- GaIrSc (space group P6̄2m): r2SCAN absolute value of the nuclear quadrupole coupling constant of gallium 8.91 MHz, highest pure quadrupole resonance frequency of gallium 4.46 MHz
- Ti3TaC2 (space group R-3m): r2SCAN absolute value of the nuclear quadrupole coupling constant of tantalum 167 MHz, highest pure quadrupole resonance frequency of tantalum 35.8 MHz